Experiment gives SbSeI (Pnma) a band gap of 1.61 eV (SbSI type). We ran optB88-vdW on SbSeI [Pnma] and found that its computed max. energy gap near E_F is 1.318 eV and its computed energy of the lowest unoccupied state relative to the highest occupied state is 1.318 eV. When AlIn₃Sb₃N [R3m] is calculated with DFT-r2SCAN, the mixing enthalpy with respect to P-43m In₄Sb₃N and P-43m Al₄Sb₃N is -15.39 meV/atom.